Computed values

According to PBE0-D3(BJ)//ωB97X-D3(BJ), the reactant complex of the gas-phase reaction Ru(C2H5)Cp(CO) + Si(NH2)4 → RuH(NHSi(NH2)3)(C2H5)Cp(CO) (singlet; second reactant: a molecular model of an amino group; surface modeled: silicon nitride) (remark: not checked against measurements) has a relative enthalpy at 298 K (vs. separated reactants) of -59.1 kJ/mol.